Computed values

r²SCAN on a learned potential's paths predicts that O vacancy hopping in MgO (Fm-3m) (ion charge: -2, path: the easiest) has a migration energy ΔEm of 2.32 eV.
HSE06 predicts that Ta_{i} migration in zinc-blende BAs (F-43m) (q=0, unpaired electrons: 1) has an E_mig for 3D diffusion of 3.17 eV.
HSE06 predicts that Na migration by the interstitial mechanism in WS2 (P63/mmc) (bulk 2H, charge +1) (remark: r2SCAN's barrier changed by -0.16 eV from the smaller supercell to the larger, so it may not be converged in the cell's size) has a migration barrier in the (0 0 1) plane of 1.16 eV.
r2SCAN predicts that Fe_{i} migration in zinc-blende BN (q=0, unpaired electrons: 2) (remark: this method missed its lab check) has a barrier to long-range migration in 3D of 1.19 eV.